We ran ωB97M-V//ωB97X-D3(BJ) on the gas-phase protolysis Ta(CH3)(NH2)2Cl2 + NH3 → Ta(NH2)3Cl2 + CH4 (remark: this method missed its lab check on activation energies) and found that its activation enthalpy at 298 K relative to the separated reactants on the singlet surface is 40.2 kJ/mol.